First-principles data

NbRuS4 [R-3m] by r2SCAN+rVV10 => V/N 19 Å³/atom
WS4 [Pc] by r2SCAN+rVV10 => ΔE_f -0.2 eV/atom
Cs4BiCu6SbF22 [P1] by r2SCAN+U => density ρ 4.90 g/cc, formation energy ΔE_cp relative to the most competing phases 27 meV atom⁻¹
Hf3ZrCrFeAl6 [R3m] by r²SCAN (remark: the magnetic order is undecided) => largest atom-resolved magnetic moment 3.02 Bohr magnetons, μ_0M 0.23 T, abs(P(E_F)) 43 %, ferromagnetic stabilization energy relative to the lowest competing magnetic order 3 meV per magnetic atom
HfZn3 [Imma] by r²SCAN => modulus of elasticity in shear 43 GPa, modulus of elasticity 114 GPa
Cu3Ge2Os2O12 [Pn-3] by HSE06 => bulk modulus K at the HSE06 level 248 GPa, shear modulus calculated with the HSE06 hybrid functional 127 GPa, elastic modulus E at the HSE06 level 326 GPa
Cs3Mn3InAsF9 [P-421m] by r²SCAN => ΔE_f -2.6 eV/atom
ScGeNbO6 [P-1] by r²SCAN => ΔE_f -2.8 eV/atom